Calculated properties

SnS2O6 [P-3m1] by r2SCAN+D3(BJ) => volume 14.3 Å³/atom
TaNb6 [I4/mmm], +0.8% biaxial strain in the (001) plane by r²SCAN => lattice constant a 3.329 Å, lattice constant c 22.92 Å, density 9.654 g/cm³, mean distance to the nearest neighbour 2.865 Å, shortest distance from Ta to its first shell of neighbours 2.871 Å, longest distance from Ta to its first shell of neighbours 2.871 Å
V3Ag [Pm-3m] by GGA-PBEsol => formation energy 0.33 eV/atom
Ga2InPAs2 [P3m1], -3% biaxial strain in the (0001) plane by N12-SX => calculated band gap 1.13 eV
Lu6O3N2 [C2/m], +0.75% biaxial strain in the (100) plane by r²SCAN => density of states within about 0.4 eV of the Fermi level 0.332 states/eV per atom, energy relative to the unstrained cell 1.556 meV/atom, mean in-plane stress, positive in tension 2.308 GPa
Sn3Ge3S2Te4 [Pm] by LDA (remark: doubtful: the gap is so narrow that the bands may be crossed or inverted) => calculated smallest direct gap 0.236 eV
Ti2MnIr2PdAl2 [P-4m2], +2.4% biaxial strain in the (001) plane by GGA-PBEsol (remark: doubtful) => energy relative to the unstrained cell 11.01 meV/atom
normal spinel MgAl2O4, +1.5% uniaxial strain along [111] by AM05 => calculated smallest direct gap 5.217 eV